crystal & space group & functional & electron-phonon coupling λ in r2SCAN \\
\hline
C3 Sc1 W2 & P6$_3$/mmc, no. 194 & linear response in r2SCAN & 0.81 \\